Simulation summary

Crystal  Symmetry  Theory  net magnetization [μB/atom]
Sr3Sn4O5Se6  Cm  DFT (r2SCAN)  0.00
zinc blende gallium monophosphide  F-43m  DFT (r2SCAN)  0.00